DFT results

formula, space group, system, functional, remark, result
cubic scandium sesquioxide, -, phosphorus at the oxygen position (PO), DD-RSH-CAM, the host's gap may be too wide; this method missed its lab check, E(+1/-1) - E_VBM 4.50 eV; E_CBM - E(+1/-1) 2.78 eV
ferroelectric orthorhombic hafnium(IV) oxide, -, "vacancy–nitrogen complex (VO–NO), ground-state configuration in each charge state", r²SCAN, not checked against measurements, "E(+1/0) - E_VBM 3.24 eV; linear pressure coefficient of ε(+1/0) − E_VBM -5 meV/GPa; pressure coefficient of the (+1/0) transition level relative to the conduction band, as depth below the CBM 16 meV/GPa"
single interstitial Zn atom in a-Al2SiO5, -, mean over the most stable site of each cell, DD-PBE0 on r²SCAN geometries, not checked against measurements; a learned potential made the glass, E(+2/0) - E_VBM 5.09 eV
an adatom of Ni on free-standing monolayer InSe, -, -, HSE06, the defect holds the carrier little better than the perfect sheet does; such values missed their lab check, E(+2/+1) - E_VBM -0.58 eV; E_CBM - E(+2/+1) 2.85 eV; (+2/+1) transition level referenced to vacuum -7.02 eV
interstitial O in amorphous InGaZnO4 (cooled at 3 K/ps), -, "at a site where it rests at charge 0 as a peroxide ion, with O bonded to In at 2.19 Å, In at 2.22 Å, Zn at 2.26 Å, and O bonded to Ga at 2.10 Å, Zn at 2.11 Å", HSE06, "a learned potential made the glass; not checked against measurements, and a related check on crystals missed; one site in one model", E(0/-2) - E_VBM 1.67 eV
wurtzite aluminium nitride, P63mc, "boron at the aluminum position (BAl), total spin moment of 1 μB in the +1 charge state and 0 μB in the 0 charge state", DD-r²SCAN, -, E(+1/0) - E_VBM 1.20 eV; donor ionization energy (+1/0) 5.44 eV
α-aluminium trifluoride, R-3c, carbon at the aluminum position (CAl), DD-RSH-CAM, a charge may not be stable; the host's gap may be too wide; this method missed its lab check, E(+1/0) - E_VBM 9.73 eV; donor ionization energy (+1/0) 5.79 eV; acceptor ionization energy (0/-1) 9.83 eV; E_CBM - E(0/-1) 5.69 eV
wurtzite CdSe, P63mc, interstitial Ni, G0W0 from r²SCAN + r²SCAN+rVV10 relaxation energies, "a lower state may be missing; spin-orbit coupling matters here, and is left out; less sure for a partly filled d or f shell; a doubtful quasiparticle; not converged with the cell's size; not checked against measurements", E(+1/0) - E_VBM 2.12 eV